## amorphous oxide of In and Ga in the atomic ratio 1:5, Ga atom (bonded to 4 O; 3.69 Å from the defect) at an O vacancy (charge 0; the missing O was bonded to 3 Ga; nearest metals Ga at 1.4 Å, Ga at 1.7 Å, Ga at 2.8 Å, Ga at 3.1 Å and Ga at 3.3 Å)
r2SCAN meta-GGA results
remark: not checked against measurements; a learned potential made the glass; includes a lasting rearrangement of the glass; with the core hole its sign may differ
initial-state ΔBE(Ga 1s) vs. the Ga mean in the defect-free film: 0.03 eV
initial-state contribution to the Ga 1s binding energy shift, referenced to the same atom with no defect present: -0.12 eV

## amorphous In-Ga-Zn oxide (In:Ga:Zn = 4:1:1), Ga atom (bonded to 4 O; 3.96 Å from the defect) at an O vacancy holding one H (charge -1; as H on metal; the missing O was bonded to 4 In; nearest metals In at 1.8 Å, In at 2.1 Å, In at 2.5 Å, In at 2.5 Å and Ga at 3.4 Å)
r2SCAN meta-GGA results
remark: not checked against measurements; a learned potential made the glass; it may ionize in a larger cell; metals trap two of the electrons, and in HSE06 such forms are almost never as stable as charge +1; without the cell's charged background, about 0.2 eV higher per unit of positive charge; with the core hole its sign may differ
initial-state ΔBE(Ga 1s) vs. the Ga mean in the defect-free film: -0.15 eV
initial-state contribution to the Ga 1s binding energy shift, referenced to the same atom with no defect present: -0.03 eV